Computed values

- calcium rhodium germanide CaRhGe₂ [Cmcm]: DFT (r2SCAN) Im ε_inter at ħω = 3 eV 7.5, Im ε_inter at ħω = 5 eV 6.7
- Ca-Au-In compound Ca₃Au₂In₃ [P6̄2m]: DFT (r2SCAN) Im ε_inter at ħω = 0.5 eV 103, Im ε_inter at ħω = 0.75 eV 49, Im ε_inter at ħω = 1 eV 32, Im ε_inter at ħω = 1.25 eV 19, Im ε_inter at ħω = 1.5 eV 20, Im ε_inter at ħω = 2 eV 13
- silver gold silicide Ag₂Au₈Si [Imm2]: DFT (r2SCAN) Im ε_inter at ħω = 3 eV 8.1, Im ε_inter at ħω = 5 eV 4.8
- hafnium aluminum silicide Hf₂AlSi [P2₁/m]: DFT (r2SCAN) Im ε_inter at ħω = 0.5 eV 27, Im ε_inter at ħω = 0.75 eV 21, Im ε_inter at ħω = 1 eV 20, Im ε_inter at ħω = 1.25 eV 20, Im ε_inter at ħω = 1.5 eV 20, Im ε_inter at ħω = 2 eV 19
- Ca-Pd-Cu compound Ca₃Pd₇Cu₂ [R3̄m]: DFT (r2SCAN) Im ε_inter at ħω = 0.5 eV 38, Im ε_inter at ħω = 0.75 eV 29, Im ε_inter at ħω = 1 eV 42, Im ε_inter at ħω = 1.25 eV 39, Im ε_inter at ħω = 1.5 eV 33, Im ε_inter at ħω = 2 eV 19
- Mg-Ta-Rh compound Mg₃TaRh₄ [R3̄m]: DFT (r2SCAN) Im ε_inter at ħω = 3 eV 14, Im ε_inter at ħω = 5 eV 10
- La-Ir-In compound LaIrIn₄ [Pmma]: DFT (r2SCAN) Im ε_inter at ħω = 0.5 eV 27, Im ε_inter at ħω = 0.75 eV 29, Im ε_inter at ħω = 1 eV 33, Im ε_inter at ħω = 1.25 eV 41, Im ε_inter at ħω = 1.5 eV 39, Im ε_inter at ħω = 2 eV 31
- Sc3Ir2In [P4/mmm]: DFT (r2SCAN) Im ε_inter at ħω = 3 eV 14, Im ε_inter at ħω = 5 eV 14
- Tb-Ni-Al compound Tb₂Ni₂Al [Immm]: DFT (r2SCAN) Im ε_inter at ħω = 3 eV 11, Im ε_inter at ħω = 5 eV 5.8
- Zn-Ga compound Zn₂Ga [Cmcm]: DFT (r2SCAN) Im ε_inter at ħω = 0.5 eV 167, Im ε_inter at ħω = 0.75 eV 84, Im ε_inter at ħω = 1 eV 35, Im ε_inter at ħω = 1.25 eV 23, Im ε_inter at ħω = 1.5 eV 22, Im ε_inter at ħω = 2 eV 34
- strontium bismuth antimonide Sr₂BiSb₂ [Immm]: r²SCAN+rVV10 Im ε_inter at ħω = 3 eV 13, Im ε_inter at ħω = 5 eV 7.3
- lanthanum gold germanide La₃Au₄Ge₄ [C2/m]: DFT (r2SCAN) Im ε_inter at ħω = 3 eV 13, Im ε_inter at ħω = 5 eV 8.9
- Ca-Au-Al compound Ca₃Au₂Al₇ [R3̄m]: DFT (r2SCAN) Im ε_inter at ħω = 0.5 eV 87, Im ε_inter at ħω = 0.75 eV 50, Im ε_inter at ħω = 1 eV 34, Im ε_inter at ħω = 1.25 eV 29, Im ε_inter at ħω = 1.5 eV 22, Im ε_inter at ħω = 2 eV 19
- Ru2RhAl3 [Cmmm]: DFT (r2SCAN) Im ε_inter at ħω = 3 eV 11, Im ε_inter at ħω = 5 eV 5.5
- Ta-In compound Ta₃In [P4/mmm]: DFT (r2SCAN) Im ε_inter at ħω = 0.5 eV 32, Im ε_inter at ħω = 0.75 eV 25, Im ε_inter at ħω = 1 eV 28, Im ε_inter at ħω = 1.25 eV 28, Im ε_inter at ħω = 1.5 eV 35, Im ε_inter at ħω = 2 eV 22
- Sr-Pd-Ga compound Sr₃Pd₄Ga₂ [C2/m]: DFT (r2SCAN) Im ε_inter at ħω = 0.5 eV 74, Im ε_inter at ħω = 0.75 eV 44, Im ε_inter at ħω = 1 eV 33, Im ε_inter at ħω = 1.25 eV 19, Im ε_inter at ħω = 1.5 eV 12, Im ε_inter at ħω = 2 eV 7.6
- barium palladium tin germanide Ba₂Pd₆SnGe [C2/m]: DFT (r2SCAN) Im ε_inter at ħω = 0.5 eV 32, Im ε_inter at ħω = 0.75 eV 23, Im ε_inter at ħω = 1 eV 19, Im ε_inter at ħω = 1.25 eV 17, Im ε_inter at ħω = 1.5 eV 17, Im ε_inter at ħω = 2 eV 16
- Ba-Ca-Pd compound BaCa₃Pd [I4mm]: r²SCAN+rVV10 Im ε_inter at ħω = 3 eV 3.8, Im ε_inter at ħω = 5 eV 2.4
- Y-Ag-Ga compound Y₅Ag₂Ga₂ [Cmce]: DFT (r2SCAN) Im ε_inter at ħω = 3 eV 8.6, Im ε_inter at ħω = 5 eV 6.9
- yttrium iridium platinum germanide Y₂Ir₃PtGe₄ [P4̄m2]: DFT (r2SCAN) Im ε_inter at ħω = 3 eV 9.1, Im ε_inter at ħω = 5 eV 8.0
- V-Mn-Fe compound V₆MnFe [Pm3̄]: DFT (r2SCAN) Im ε_inter at ħω = 0.5 eV 115, Im ε_inter at ħω = 0.75 eV 68, Im ε_inter at ħω = 1 eV 55, Im ε_inter at ħω = 1.25 eV 57, Im ε_inter at ħω = 1.5 eV 53, Im ε_inter at ħω = 2 eV 34
- AlSbSe4 [C2/m]: r²SCAN+rVV10 Im ε_inter at ħω = 0.5 eV 1.7, Im ε_inter at ħω = 0.75 eV 2.9, Im ε_inter at ħω = 1 eV 3.8, Im ε_inter at ħω = 1.25 eV 3.2, Im ε_inter at ħω = 1.5 eV 3.0, Im ε_inter at ħω = 2 eV 2.8
- Ba-Rh-Zn compound BaRhZn₃ [C2/m]: DFT (r2SCAN) Im ε_inter at ħω = 0.5 eV 82, Im ε_inter at ħω = 0.75 eV 46, Im ε_inter at ħω = 1 eV 28, Im ε_inter at ħω = 1.25 eV 22, Im ε_inter at ħω = 1.5 eV 17, Im ε_inter at ħω = 2 eV 14
- niobium gold zinc carbide Nb₄AuZnC₂ [P6̄m2]: DFT (r2SCAN) Im ε_inter at ħω = 3 eV 19, Im ε_inter at ħω = 5 eV 8.5
- strontium rhodium arsenide SrRh₄As₃ [P4/mmm]: DFT (r2SCAN) Im ε_inter at ħω = 0.5 eV 39, Im ε_inter at ħω = 0.75 eV 23, Im ε_inter at ħω = 1 eV 24, Im ε_inter at ħω = 1.25 eV 24, Im ε_inter at ħω = 1.5 eV 33, Im ε_inter at ħω = 2 eV 18
- Y₃P₂Te [P6₃/mmc]: r²SCAN+rVV10 Im ε_inter at ħω = 3 eV 8.7, Im ε_inter at ħω = 5 eV 9.0
- strontium palladium phosphide Sr₃Pd₂₀P₆ [Fm3̄m]: DFT (r2SCAN) Im ε_inter at ħω = 3 eV 9.1, Im ε_inter at ħω = 5 eV 5.3
- Sc2Ni3Si2 [Pbam]: DFT (r2SCAN) Im ε_inter at ħω = 0.5 eV 3.6, Im ε_inter at ħω = 0.75 eV 24, Im ε_inter at ħω = 1 eV 32, Im ε_inter at ħω = 1.25 eV 33, Im ε_inter at ħω = 1.5 eV 33, Im ε_inter at ħω = 2 eV 23
- Hf₄Te₅S [C2/m]: r²SCAN+rVV10 Im ε_inter at ħω = 3 eV 8.6, Im ε_inter at ħω = 5 eV 9.4
- YTaC2 [Pnma]: DFT (r2SCAN) Im ε_inter at ħω = 0.5 eV 26, Im ε_inter at ħω = 0.75 eV 20, Im ε_inter at ħω = 1 eV 16, Im ε_inter at ħω = 1.25 eV 17, Im ε_inter at ħω = 1.5 eV 16, Im ε_inter at ħω = 2 eV 16
- Zr2InC MAX phase [P63/mmc]: DFT (r2SCAN) Im ε_inter at ħω = 0.5 eV 21, Im ε_inter at ħω = 0.75 eV 22, Im ε_inter at ħω = 1 eV 27, Im ε_inter at ħω = 1.25 eV 18, Im ε_inter at ħω = 1.5 eV 19, Im ε_inter at ħω = 2 eV 18
- CsTl₂TeSe [P2₁/m]: r²SCAN+rVV10 Im ε_inter at ħω = 0.5 eV 0.69, Im ε_inter at ħω = 0.75 eV 0.93, Im ε_inter at ħω = 1 eV 0.62, Im ε_inter at ħω = 1.25 eV 1.9, Im ε_inter at ħω = 1.5 eV 3.5, Im ε_inter at ħω = 2 eV 5.0